Computed values

Within SevenNet-l3i5 (machine-learned potential), ordered Ga₀.₆₂₅Al₀.₃₇₅As [#160] (R3m-type order, 12% pairs of dissimilar atoms) is found to have an energy relative to the R3m ordering with 38% unlike pairs of 0.475 meV/atom.